Calculated properties

With RPBE, we obtain for Ag4 cluster on Cu(111) (lowest form found, unreacted with the surface) (remark: the same calculation in r2SCAN+rVV10 missed its lab check) a binding energy per atom relative to isolated adatoms (positive = bound) of 0.03 eV, a binding energy of one atom to the rest of the adsorbed cluster, relative to an isolated adatom (positive if bound) of 0.13 eV, an energy per atom relative to the bulk metal of 0.14 eV, a per-atom atomisation energy of the adsorbed cluster into gas-phase atoms, leaving the clean slab of 1.88 eV and an energy required to break up into separate 2- and 2-atom clusters on the surface of 0.11 eV. Calculations on the splitting of surface-bound SiCl2N(CH3)2 into surface-bound SiClN(CH3)2 and one chlorine adatom on the silicon/titanium-terminated (131) face of C54 TiSi2 (a-axis shortest, c-axis longest) with harmonic transition-state theory on optB88-vdW//rev-vdW-DF2 (remark: the same calculation in rev-vdW-DF2 missed its lab check on barriers; a reactant or product has no intact minimum) yield a log10 of the forward rate constant in s⁻¹ at 200 °C of 12.6, a log10 of the forward rate constant in s⁻¹ at 300 °C of 12.6 and a log10 of the forward rate constant in s⁻¹ at 400 °C of 12.7. With PBEsol, we obtain for ZnPt5P (P4/mmm) (r2SCAN structure) a ρ₀λ product along a (constant mean free path approximation) of 14.8 ×10⁻¹⁶ Ω m², a (ρ₀λ)_c, constant mean free path of 14.5 ×10⁻¹⁶ Ω m² and a product of bulk resistivity and electron mean free path ρ0λ (constant λ, conductivity averaged over directions) of 14.7 ×10⁻¹⁶ Ω m². Calculations on Se_S in 2H-tungsten disulfide (P63/mmc) with r²SCAN+rVV10 with HSE06 band edges yield an only thermodynamically stable charge state of 0.00 e. Calculations on the gas-phase dissociative electron attachment e⁻ + Nb(NtBu)F3 → NbF3 + NtBu⁻ with B2GP-PLYP-D3(BJ)//ωB97X-D3(BJ) (remark: not checked against measurements; a ground state's spin is unsure) yield a thermochemical threshold at 0 K of 5.77 eV. Calculations on an O atom (bonded to 3 In and 1 Zn; 2.64 Å from the defect) at an O vacancy holding one H (charge +1; as H on metal; the missing O was bonded to 3 In and 1 Zn; nearest metals Zn at 1.9 Å, In at 2.1 Å, In at 2.2 Å, In at 2.4 Å and In at 3.6 Å) in In-Ga-Zn oxide (amorphous, 4:1:1 metal atomic ratio) with r²SCAN (remark: such values missed their lab check; a learned potential made the glass) yield a C_Q (e²qQ/h) of ¹⁷O of 5.04 MHz and a quadrupolar asymmetry of 0.34. Calculations on substitutional zirconium at the Hf site in the 180° polarization domain wall lying on (100) in Pca2_1 Hf0.5Zr0.5O2 (with the tetragonal pattern kept and the polar layers in register, cations ordered in planes that alternate along c, charge 0, defect at (0, 0, 0) of the non-polar parent's cell, one defect per 51 Å² of wall, wall moving with oxygen staying in its cation tetrahedron) with PBEsol on r²SCAN+rVV10 geometries (remark: not checked against measurements; depends on the cell's width) yield a barrier to domain-wall motion in the defect-free reference, same wall area of 0.294 eV. Calculations on a single gas-phase pair of neutral Ti and Ga atoms (lowest electronic state found, relative to the separate atoms) with scalar-relativistic ωB97M-V (remark: not checked against measurements) yield an interaction energy at a separation of 0.6 Å of 632.7 eV, an interaction energy at a separation of 0.7 Å of 369.6 eV, an interaction energy at a separation of 0.8 Å of 230.8 eV, an interaction energy at a separation of 0.9 Å of 148.8 eV, an interaction energy at a separation of 1 Å of 96.27 eV and an interaction energy at a separation of 1.1 Å of 62.47 eV. With HSE06 on r²SCAN geometries, we obtain for the γ-line for a rigid shift of 1/3[-12-10] on the (10-10) plane of cadmium sulfide (P63mc) (between atomic planes 1.20 Å apart, between its closer planes) (remark: not checked against measurements) an unstable stacking-fault energy, also relaxed sideways of 853 mJ/m². Calculations on the reaction O-H* + Ru(tmm)(CO)3 → O-Ru(CO)3(tmm·H)* (Ru(tmm)(CO)3 = tricarbonyl(trimethylenemethane)ruthenium) at a full inhibitor layer of bis(dimethylamino)dimethylsilane (bound by SiMe2(NMe2)2 + H* → SiC4H12N* + C2H7N; 0.7 per nm²) on methylated amorphous SiO2 (a model of SiOCH), with 2.8 Si-CH3 and 1.4 OH per nm² (1.45 nm² cell, gas at 10 Pa) with transition-state theory on HSE06-D3(BJ)//r²SCAN+rVV10 (remark: not checked against measurements; one patch of a glass that a learned potential made; the slab may have a lower form; with estimated vibrations) yield a log10 of the forward rate constant from the adsorbed state (s⁻¹) at 250 °C of -6.0. With LDA, we obtain for perovskite BaTiO3 ((001) film at +2% biaxial strain, space group Amm2) (remark: not checked against measurements) an energy cost of straining the stress-free cell of 25.6 meV per formula unit and an average in-plane normal stress (positive in tension) of 3.4 GPa. With HSE06-D3(BJ)//r²SCAN+rVV10, we obtain for the reaction Cl* + H* → HCl(g) (recombinative desorption) at neighbouring atoms of two dimers in one row (Si-Cl and Si-H) on otherwise clean Si(001)-2×1, with one C atom as the first atom's partner in its dimer (2.36 nm² cell) (remark: r2SCAN+rVV10 missed its lab check on barriers; no saddle was found) an activation energy from the start of the reaction path of 2.45 eV and an energetic span δE, max(Ej − Ei) with state j after state i, desorption included of 2.48 eV. With r²SCAN+rVV10, we obtain for one Au atom on free-standing pristine graphene (at the transition state for passing through) a vertical distance from the sheet midplane of 0.86 Å, a net Bader charge of Au of 0.45 e, a Hirshfeld magnetic moment of Au of 0.09 μB, a N↑ − N↓ of 1 μB, a d_min(Au–C) of 2.01 Å and a sheet deformation energy of 14.49 eV. Calculations on an O atom (bonded to 2 In and 1 Ga; 3.77 Å from the defect) at interstitial H (charge -1; as H on metal; nearest metals Zn at 1.6 Å, In at 1.8 Å, Ga at 2.5 Å, Zn at 3.0 Å and In at 3.2 Å) in amorphous InGaZnO4 (cooled at 270 K/ps) with LAK on r²SCAN geometries (remark: such values missed their lab check; a learned potential made the glass; usually not the lowest form at this charge) yield a C_Q (e²qQ/h) of ¹⁷O of 4.06 MHz. With ωB97M-V/SMD//B3LYP-D4 with 12 explicit outer waters, we obtain for the aqueous ligand substitution [MoF3(H2O)3] + F⁻ → [MoF4(H2O)2]⁻ + H2O (remark: this method missed its lab check; the method's mean absolute error on like measurements is 1.8 log units) a log10 K_assoc at T = 25 °C of -1.3 and a standard reaction Gibbs energy at 25 °C of 7.4 kJ/mol. With RPBE//r²SCAN+rVV10, we obtain for the etch reaction ZnF2(s) + 2 H(Me2amd)(g) → Zn(Me2amd)2(g) + 2 HF(g) (Me2amd = N,N'-dimethylacetamidinate) of ZnF2 (bulk) (P42/mnm) (remark: only r2SCAN+rVV10 has a lab check's verdict) an overall energy of reaction per atom etched of 1.60 eV. Calculations on a bilayer of WSSe (S-W-Se from the bottom) on MoSSe (S-Mo-Se from the bottom) in AbA CaC stacking (sites lettered from the bottom, anions in capitals, strained to a common lattice) with LDA (remark: not checked against measurements) yield an energy difference ΔE with respect to the AbA BcB stacking order of 8.39 meV per unit cell, an interlayer distance between facing atomic planes of 3.024 Å, a potential step ΔV (upper minus lower vacuum) of 1425.0 mV, an interlayer shear mode (SM) frequency for rigid layers of 18.5 cm^-1 and a rigid-layer LBM frequency of 30.0 cm^-1. Calculations on AlY3C3 (Pmma) (r2SCAN structure, axes b < a < c) with LAK (remark: without dispersion, so weakly bound layers or chains may lie too far apart) yield a ballistic conductance per unit area across the (111) plane of 0.341 ×10¹⁵ S/m². With r²SCAN, we obtain for N at the coincidence interface of Ru(0001) with N-terminated wurtzite AlN(000-1) (one solute atom per 0.76 nm², matched at 4:3 surface cells, rotated by 30°, AlN strained by 0.5% and 0.5%) (remark: this method missed its lab check; an idealized interface, with no sites tried inside the AlN) a Rice-Wang change in work of separation per solute atom, solute on the Ru fracture surface (negative if embrittling) of -2.48 eV and a ΔW_sep (solute on the Ru fracture surface) of -0.52 J/m². Calculations on Si–C bond cleavage by aqueous HF2⁻ in the low-k organosilicate cluster model Si(CH3)2(OH)-CH3 (3 further explicit waters, etchant at 1 mol/L, an alternative to the lowest path found, dissociative path) with ωB97M-V/SMD//B3LYP-D4 (remark: this method missed its lab check; rough, as a constrained structure stands in for a saddle) yield a ΔG‡(25 °C, largest rise from reactants or any earlier minimum) of 177.1 kJ/mol. Calculations on the gas-phase dissociative electron attachment e⁻ + GeF(dmamp) → Ge(dmamp) + F⁻ (dmamp: 1-dimethylamino-2-methyl-2-propoxo) with r²SCAN-D4//ωB97X-D3(BJ) (remark: not checked against measurements) yield a thermochemical threshold at 0 K of 2.41 eV. With PBEsol, we obtain for rutile-phase TiO2 containing 2 Y in place of Ti and 1 vacant O site per 16 formula units (lowest arrangement found, stress-free, space group P1, the ideal rutile cell's axes a ≤ b, single domain at 0 K and fixed strain) (remark: the same calculation in r2SCAN+rVV10 missed its lab check; the rutile cell is partly reconstructed; the rutile cell can't hold a distortion that may lower it; the cell is polar, so this may be a frozen ferroelectric's response; undoped rutile TiO2 comes out much too soft) a lowest eigenvalue of ε(0) of 34.5, a second-largest eigenvalue of the total (electronic + ionic) dielectric tensor of 80.8 and a static relative permittivity εr (maximum principal value) of 143. Calculations on polar orthorhombic (Pca21) Hf0.5Zr0.5O2 with Sm on 12.5% of the cation sites and compensating vacancies on 3.12% of the O sites (stress-free, one quasi-random Hf14Zr14Sm4O62 cell, single domain, axis 1 the long one and 3 along the polarization as counted from fluorite) with PBEsol (remark: not checked against measurements; the polar phase is strongly distorted) yield a C44 of 65 GPa, a C55 of 61 GPa and a C66 of 77 GPa. Calculations on Ru(CO)3* → Ru(CO)2* + CO* on Al-terminated RuAl(100) with harmonic transition-state theory on r²SCAN+rVV10//rev-vdW-DF2 (remark: the same calculation in rev-vdW-DF2 missed its lab check on barriers) yield a log10 of the forward rate constant in s⁻¹ at 200 °C of -6.0, a log10 of the forward rate constant in s⁻¹ at 300 °C of -2.8, a log10 of the forward rate constant in s⁻¹ at 400 °C of -0.5 and a 300 °C reverse rate constant per site at unit coverages, log10(k/s⁻¹) of 6.5. With RPBE on rescaled r²SCAN geometries, we obtain for one additional O atom incorporated in an amorphous Ti37Al27C36 matrix (mean over cells, without zero-point energy) (remark: not checked against measurements; for H in metallic glasses such barriers are mostly above the measured ones; a learned potential made the glass) a permeation activation energy EP per atom relative to O2 gas in its triplet state of -2.55 eV. Calculations on aqueous NO3⁻ (singlet; ligand, in any protonation state: nitrate) with B3LYP-D4/C-PCM with no outer waters yield a highest harmonic frequency of 1366 cm^-1. Calculations on Ni(tmeda)Cl2* + Al(C2H5)3* → Ni(tmeda)Cl* + Al(C2H5)3Cl* on the Al/Ni-terminated NiAl(110) surface (tmeda: tetramethylethylenediamine) with r²SCAN+rVV10//rev-vdW-DF2 (remark: this method puts whole depositions too far uphill) yield an energy change of the surface reaction, each species adsorbed on its own of -0.38 eV. With PBEsol, we obtain for a free-standing (111) slab, 4.98 nm thick, of platinum (Fm-3m) (22 atomic layers, 300 K, current along [1-21]) (remark: not checked against measurements) a ballistic-limit G/W (chemical potential shift Δμ = -0.2 eV) of 120 G₀/nm, a ballistic-limit G/W (chemical potential shift Δμ = -0.1 eV) of 123 G₀/nm, a ballistic-limit G/W (chemical potential shift Δμ = +0.1 eV) of 97.8 G₀/nm and a ballistic-limit G/W (chemical potential shift Δμ = +0.2 eV) of 81.5 G₀/nm. Calculations on O_i in bixbyite yttrium oxide (in its lowest form at each charge) with DD-r²SCAN (remark: not checked against measurements) yield a (0/-2) level relative to the valence band maximum of 2.69 eV, a pressure coefficient of the (0/-2) charge transition level with respect to the valence band edge of 11 meV/GPa and a rate of change with pressure of EC − ET for the (0/-2) level of 18 meV/GPa. With r²SCAN, we obtain for a self-trapped hole center in the peroxide configuration (q = +2) in amorphous In-Ga-Zn oxide (4:2:3 cation ratio) (charge +2, as a peroxide ion, with O bonded to Zn at 2.14 Å, In at 2.23 Å, and O bonded to Zn at 2.05 Å, Zn at 2.09 Å, In at 2.36 Å) (remark: a learned potential made the glass; the holes would rather be in the valence band) a d_O–O of 1.511 Å, a harmonic wavenumber of the highest localised defect vibration (host immobilised) of 802 cm^-1 and a mean Bader atomic charge QB of the specified O atoms of -0.71 e. With rev-vdW-DF2, we obtain for cyclo[C(CH(CH3)2)CHCC(CH3)(O)CHCH] adsorbed on Ru(10-15) (remark: this method missed its lab check) an energy of formation from CH4(g), H2O(g) and H2(g) of 6.80 eV. With ωB97M-V//ωB97X-D3(BJ), we obtain for the gas-phase dissociation AlF3(OMe2)⁻ (in loosely held pieces) → AlF2(OMe2)⁻ (as loosely held pieces) + F (remark: not checked against measurements; the ion is at best metastable; a dipole-bound anion wouldn't show in this basis) a dissociation energy (T = 0 K) of 5.39 eV.